Calculated properties

HSE06 predicts that a Si dangling bond (backed by two Ge and one Si) with added S near the interface of HfO2/SiO2 on Si0.75Ge0.25(001) strained to Si (0.6 Å into the Si₀.₇₅Ge₀.₂₅ from interface 4, lower (001) face of Si₀.₇₅Ge₀.₂₅ against SiO₂) (remark: one site in one model; one charge is only metastable; a lower structure may be missing; the passivant also bonds to other atoms; this method missed its lab check) has an Et − Ev (+1/-1), Si₀.₇₅Ge₀.₂₅ of -0.13 eV and an Et − Ev (0/-1), Si₀.₇₅Ge₀.₂₅ of -0.50 eV. r2SCAN gives a Ge vacancy near the interface of SiO2 on Si0.75Ge0.25(001) strained to Si (6.3 Å into the Si0.75Ge0.25 from interface 1, at a site bonded to 1 Ge + 3 Si) (remark: one site in one model; the same calculation in HSE06 missed its lab check) an Et − Ev (0/-1), Si₀.₇₅Ge₀.₂₅ of 0.18 eV.